r2SCAN+rVV10 run on NdHBr2 (P63/mmc), (0001) surface finished: γ_surf = 0.1 J/m^2
DFT (r2SCAN) run on FeRh₆B₃ (Cm), (201̄) surface finished: γ_surf = 2.2 J/m^2
r2SCAN+rVV10 run on Sb₃Te (Cmcm), (112) surface finished: γ_surf = 0.3 J/m^2
r2SCAN+rVV10 run on Nb2O2(Se2O5)(SeO3)2 (Pc), (100) surface finished: γ_surf = 0.6 J/m^2
DFT (r2SCAN) run on Fe₅Co (Cmmm), (021) surface finished: γ_surf = 2.8 J/m^2
DFT (r2SCAN) run on Mg₃In₂Se₆ (R3), (112̄0) surface finished: γ_surf = 0.4 J/m^2
DFT (r2SCAN) run on cubic antiperovskite La₃AlN, (110) surface finished: γ_surf = 1.0 J/m^2
DFT (r2SCAN) run on stannite-type copper iron tin selenide, (111) surface (remark: may be polar) finished: γ_surf = 0.4 J/m^2
DFT (r2SCAN) run on SrAu₂Al₂ (P4/nmm), (112) surface finished: γ_surf = 0.9 J/m^2
DFT (r2SCAN) run on Sc₄SeS₄ (C2/m), (001) surface finished: γ_surf = 0.6 J/m^2
DFT (r2SCAN) run on Hf6Zr3N (Cmc21), (310) surface finished: γ_surf = 2.0 J/m^2
DFT (r2SCAN) run on BaBi₂O₆ (P3̄1m), (0001) surface (remark: perhaps lowered by a distortion) finished: γ_surf = 1.5 J/m^2
DFT (r2SCAN) run on SrLaNiRuO₆ (Pc), (110) surface (remark: may be polar) finished: γ_surf = 1.5 J/m^2
DFT (r2SCAN) run on PrFeGe3 (I4mm), (213) surface finished: γ_surf = 1.1 J/m^2
DFT (r2SCAN) run on LuCu₄In (F4̄3m), (331) surface finished: γ_surf = 1.7 J/m^2
r2SCAN+rVV10 run on LiSm2GaO (P4/mmm), (101) surface finished: γ_surf = 1.4 J/m^2
DFT (r2SCAN) run on WGe2 (Pnma), (103) surface finished: γ_surf = 1.8 J/m^2
DFT (r2SCAN) run on Ca₂Pt₈Si (Amm2), (160) surface finished: γ_surf = 1.5 J/m^2
DFT (r2SCAN) run on Zr4CN (I41md), (100) surface finished: γ_surf = 2.1 J/m^2
r2SCAN+rVV10 run on (H₃O)₂TiF₆ (P321), (0001) surface finished: γ_surf = 0.1 J/m^2
DFT (PBEsol) run on Ag₂Au₃Zn₃ (Immm), (114) surface finished: γ_surf = 1.0 J/m^2
r2SCAN+rVV10 run on Tb₃Sb₂Te (C2/c), (131) surface finished: γ_surf = 0.7 J/m^2
DFT (r2SCAN) run on ScZr₂Ga₂ (P4/mbm), (101) surface finished: γ_surf = 1.9 J/m^2
DFT (r2SCAN) run on Hf3GeO8 (I-42m), (105) surface finished: γ_surf = 1.7 J/m^2